We ran r2SCAN+rVV10 on a 6-cation-layer (0001) free-standing slab of La₂O₃ in the hexagonal P-3m1 phase (indexed on a 3.9 × 3.9 × 6.1 Å cell, 2×2 cell, bare, doped with 1 Hf for La and 1 N for O per 53 Å² cell, dopants in the second cation layer) (remark: not checked against measurements) and found that its minimum separation d_min between hafnium and nitrogen atoms is 2.08 Å and its mean Δ(bond vector) far from dopants is 0.03 Å.